Simulation summary

TiTa (space group P4/nmm), (100) surface, 14.7 Å film / DFT (LDA) (remark: doubtful: it includes the strain energy of another functional's geometry) / surface energy γ 2.3 J/m^2
CaCsSbBr6(11-20) surface (space group P312, no. 149), t_film = 11.0 Å / DFT-HSE06 / surface energy γ 0.1 J/m^2
K2HOBr(010) surface (space group P2_1/m, no. 11), t_film = 4.2 Å / DFT-r2SCAN / surface energy γ 0.3 J/m^2
AlAg4(110) surface (space group I4/m, no. 87), t_film = 9.0 Å / r²SCAN+D4 / surface energy γ 1.4 J/m^2
ScLuO2(11-20) surface (space group R-3m, no. 166), t_film = 5.2 Å / DFT-PBEsol / surface energy γ 1.3 J/m^2
rock-salt KBr (space group Fm-3m), (001) surface, 16.4 Å film / PET-OMat-S (machine-learned potential) / surface energy γ 0.1 J/m^2
Bi2S3(0001) surface (space group R-3c, no. 167), t_film = 6.2 Å / PBEsol+D3(BJ) (remark: doubtful: it includes the strain energy of another functional's geometry) / surface energy γ 0.6 J/m^2
NaCl-type LiI(110) surface, t_film = 4.2 Å / LDA (VWN) (remark: doubtful: it includes the strain energy of another functional's geometry) / surface energy γ 0.2 J/m^2